Computed values

Crystal, Symmetry, System, Theory, Result
4H-SnS2, P63mc, -, r²SCAN+rVV10 and r²SCAN, ν of the strongest IR band 209 cm-1; intensity of the strongest infrared line 976 km/mol; summed IR intensity ΣI_IR 1183 km/mol; wavenumber of the highest-lying longitudinal polar phonon 359 cm-1
stannous monofluorophosphate, #14, n-type carriers, r²SCAN + spin-orbit coupling, thermopower at 300 K for a doping level of 1e+18 cm⁻³ -443 μV K⁻¹; thermopower at 300 K for a doping level of 1e+19 cm⁻³ -250 μV K⁻¹; thermopower at 300 K for a doping level of 1e+20 cm⁻³ -91 μV K⁻¹; thermopower at 300 K for a doping level of 1e+21 cm⁻³ -22 μV K⁻¹
ordered BaSe0.75S0.25, #166, -, r²SCAN+rVV10, vib. free energy (50 K) 19 meV atom⁻¹; vib. free energy (100 K) 12 meV atom⁻¹; vib. free energy (200 K) -16 meV atom⁻¹; vib. free energy (298 K) -56 meV atom⁻¹; vib. free energy (600 K) -222 meV atom⁻¹; vib. free energy (1000 K) -502 meV atom⁻¹
rhombohedral Fe-Cl boracite, -, -, r²SCAN+U, vib. free energy (50 K) 114 meV atom⁻¹; vib. free energy (100 K) 113 meV atom⁻¹; vib. free energy (200 K) 108 meV atom⁻¹; vib. free energy (298 K) 99 meV atom⁻¹; vib. free energy (600 K) 43 meV atom⁻¹; vib. free energy (1000 K) -79 meV atom⁻¹